| compound | method | long-time d-shell moment in the paramagnet (maximum over sites) [μB] | largest instantaneous d-shell magnetic moment [μB] |
|---|---|---|---|
| hcp iron | PBEsol+DMFT | 0.316 | 1.855 |